{"formula": "lime (CaO)", "case": "under uniaxial strain of -0.8% in the [110] direction", "experiment": "unstrained CaO (NaCl type, Fm-3m): band gap 7.0 eV (approximate value)", "xc": "r2SCAN+D3(BJ)", "calculated bandgap energy [eV]": 4.2}